{"compound": "lone Co adatom on the Ga-alloyed Cu(100) surface, with Ga in 25% of top-layer sites", "method": "RPBE", "remark": "the same calculation in r2SCAN+rVV10 missed its lab check on metal adatoms; the added element's arrangement is assumed", "adsorption energy from the free atom (negative if bound) [eV]": -2.687}
{"compound": "single bismuth atom on the (111) face of rhodium", "method": "PBEsol", "remark": "the same calculation in r2SCAN+rVV10 missed its lab check on metal adatoms", "adsorption energy from the free atom (negative if bound) [eV]": -4.648}
{"compound": "a single Sn adatom on W(110)", "method": "RPBE", "remark": "the same calculation in r2SCAN+rVV10 missed its lab check on metal adatoms", "adsorption energy from the free atom (negative if bound) [eV]": -3.973}